crystal, space group, functional, remark, formation energy per atom [eV atom⁻¹]
Zn2AsBr, "I-42d, tetragonal", DFT (PBEsol), -, -0.41
RuRhGaGe, F-43m, HSE06 hybrid DFT, doubtful: it includes the strain energy of another functional's geometry, -0.62
TiMoSi4, F222, HSE06 hybrid DFT, -, -0.54
BaHfS3 (barium hafnium sulfide), "R-3c, rhombohedral", DFT-LDA, doubtful: it includes the strain energy of another functional's geometry, -2.01
Ti2W2GeSi, "P4mm, tetragonal", rev-vdW-DF2, doubtful: it includes the strain energy of another functional's geometry, -0.31
Cu2CdGeSe3S, P1, DFT (PBEsol), -, -0.33
Sc2Sn, "I4/mmm, tetragonal", HSE06 hybrid DFT, -, -0.43
Hf4Ru, I4/m, HSE06 hybrid DFT, -, -0.32
SrZnSn3, I4mm, PET-OMAD-S (machine-learned potential), -, -0.34
MoRu2Ni2, I4mm, HSE06 hybrid DFT, -, 0.27
InGaAs2O8, "Immm, orthorhombic", DFT (PBEsol), -, -1.41
Ca2Y2AgAuSe2Te4, "Amm2, orthorhombic", DFT (PBEsol), -, -1.24
half-Heusler ZrRhBi, -, SCAN, -, -0.98
CsLi2SbBr6, "R-3, rhombohedral", r²SCAN+D3(BJ), -, -1.55
SnCdHgZnS4, Pm, DFT (PBEsol), -, -0.44
Ti3Zr, "Pmm2, orthorhombic", HSE06 hybrid DFT, doubtful: it includes the strain energy of another functional's geometry, 0.06
Ti2PtAl3, "Cmmm, orthorhombic", r²SCAN+SOC, -, -0.72
KRb2Cu3As2, "R-3m, rhombohedral", HSE06 hybrid DFT, -, -0.37
MgSc2GeO6, R3, DFT (PBEsol), -, -2.88
BaMgAg, "P4/nmm, tetragonal", r2SCAN meta-GGA, -, -0.19
CaSn2S3, "I4/mmm, tetragonal", PET-OMAD-S (machine-learned potential), -, -1.04
Ta2W2CN3, Pmm2, AM05, doubtful: it includes the strain energy of another functional's geometry, -0.75
Pt3B2, R-3c, DFT (PBEsol), -, -0.24
Na8SeS3, "Pm-3m, cubic", optB88-vdW, doubtful: it includes the strain energy of another functional's geometry, -1.22
Na2AgScCl6, "R-3, rhombohedral", r2SCAN meta-GGA, -, -1.94
CaScCuTe3, "P2_1/m, monoclinic", r²SCAN+rVV10, -, -1.25
SrMgInZn, "R3m, rhombohedral", AM05, -, -0.18
InGaBAlSb4, "Pm, monoclinic", rev-vdW-DF2, doubtful: it includes the strain energy of another functional's geometry, 0.15
CaGa3Al, "I4mm, tetragonal", SevenNet-0 (machine-learned potential), -, -0.35
In3Al3N2As4, P3m1, DFT (PBEsol), -, -0.18
AgAlSe2 (silver aluminum selenide), "R-3m, rhombohedral", HSE06 hybrid DFT, -, -0.64
NaScAs2O7, "C2, monoclinic", optB88-vdW, doubtful: it includes the strain energy of another functional's geometry, -2.11